Calculated properties

optB88-vdW//r²SCAN+rVV10 predicts that H2O adsorbed on a full inhibitor layer of trimethoxy(propyl)silane (bound by Si(nPr)(OMe)3 + H* → SiC5H13O2* + CH4O; 2.8 per nm²) on amorphous SiO<sub>2</sub> film surface with an areal OH density of 4.1/nm² (surface cell area 1.45 nm²) (remark: r2SCAN+rVV10 missed its lab check on layers' densities and losses; one patch of a glass that a learned potential made; the slab has a lower form) has an adsorption energy of the intact molecule, negative when bound of -0.44 eV.